Simulation summary

Within r2SCAN meta-GGA, interstitial Nb in amorphous MoN (initially placed in the largest voids and relaxed, averaged over sites) (remark: a learned potential made the glass) is found to have a Bader partial charge of niobium at the transition state of the lowest-activation-energy hop of 1.82 e, a VB(Nb) at the TS of the lowest-Ea hop of 11.7 Å³, a local moment on the Nb atom at the top of the lowest migration barrier of 0 μB and a nearest-neighbor distance of Nb at the saddle point of the lowest-barrier hop of 2.00 Å.